With PBEsol on HSE06 geometries, we obtain for the As_Ga defect in GaN (charge +1, spin 1/2, about C3v symmetry, nucleus: Ga with 4 N at 1.95 Å, 3.03 Å from the atom with the most spin) (remark: this charge is never the stable one; the isotropic part lacks core polarization) a Fermi contact term for ⁶⁹Ga of -7.61 MHz and a ⁶⁹Ga anisotropic hyperfine parameter b (A∥ = a + 2b) of 0.62 MHz. With PBEsol on HSE06 geometries, we obtain for Si on Ga's site next to a vacancy of Ga in β-Ga2O3 in C2/m (charge -1, spin 1/2, on the Ga site with 4 O at a mean 1.84 Å and the Ga site with 4 O at a mean 1.84 Å, about Cs symmetry, nucleus: Ga with 4 O at 1.84 Å, 4.24 Å from the atom with the most spin) (remark: this charge is never the stable one; the isotropic part lacks core polarization) a Fermi contact term for ⁶⁹Ga of -9.25 MHz and a ⁶⁹Ga anisotropic hyperfine parameter b (A∥ = a + 2b) of 3.35 MHz. Calculations on N_As-V_Ga in GaAs (charge -2, spin 1/2, about C1 symmetry, nucleus: Ga with 4 As at 2.47 to 2.50 Å, 5.77 Å from the atom with the most spin) with PBEsol on HSE06 geometries (remark: the isotropic part lacks core polarization) yield a Fermi contact term for ⁶⁹Ga of 45.8 MHz and a ⁶⁹Ga anisotropic hyperfine parameter b (A∥ = a + 2b) of 8.78 MHz. Calculations on Ga on In's site in bixbyite In2O3 in Ia-3 (charge +1, spin 1/2, on the In site with 6 O at a mean 2.18 Å, about C1 symmetry, nucleus: Ga with 6 O at 1.97 to 2.13 Å, part of the defect, 2.13 Å from the atom with the most spin) with PBEsol on HSE06 geometries (remark: the isotropic part lacks core polarization) yield a Fermi contact term for ⁶⁹Ga of -41.6 MHz and a ⁶⁹Ga anisotropic hyperfine parameter b (A∥ = a + 2b) of -0.47 MHz. Calculations on V_Ga-V_P in GaP (charge -1, spin 1/2, about Cs symmetry, nucleus: Ga with 4 P at 2.36 to 2.39 Å, 6.78 Å from the atom with the most spin) with PBEsol on HSE06 geometries (remark: this charge is never the stable one; the isotropic part lacks core polarization) yield a Fermi contact term for ⁶⁹Ga of 18.8 MHz and a ⁶⁹Ga anisotropic hyperfine parameter b (A∥ = a + 2b) of 1.70 MHz. Calculations on Ga_Si-Ga_Si in Si (charge -1, spin 1/2, about D3d symmetry, nucleus: Ga with 3 Si at 2.38 Å and 1 Ga at 2.59 Å, part of the defect and with the most spin, mean of 2 alike) with r2SCAN on HSE06 geometries (remark: the isotropic part lacks core polarization; in a test radical the isotropic part was over 25% off the all-electron value) yield a Fermi contact term for ⁶⁹Ga of 7.49 MHz and a ⁶⁹Ga anisotropic hyperfine parameter b (A∥ = a + 2b) of 77.0 MHz. Calculations on Ga_Zn-Zn_Ga in ZnGaInO4 in P2/m (Ga and Zn ordered in rows, charge +1, spin 1/2, about C1 symmetry, nucleus: Ga with 4 O at 1.86 to 1.90 Å, part of the defect, 4.17 Å from the atom with the most spin) with HSE (remark: the isotropic part lacks core polarization) yield a Fermi contact term for ⁶⁹Ga of -2.55 MHz and a ⁶⁹Ga anisotropic hyperfine parameter b (A∥ = a + 2b) of 0.21 MHz. With r2SCAN on HSE06 geometries, we obtain for Ga on Si's site next to N on O's site in α-quartz SiO2 in P3221 (charge +1, spin 1/2, about C1 symmetry, nucleus: Ga with 3 O at 1.74 to 2.06 Å and 1 N at 1.95 Å, part of the defect, 1.95 Å from the atom with the most spin) (remark: the isotropic part lacks core polarization; in a test radical the isotropic part was over 25% off the all-electron value) a Fermi contact term for ⁶⁹Ga of -113 MHz and a ⁶⁹Ga anisotropic hyperfine parameter b (A∥ = a + 2b) of -3.18 MHz.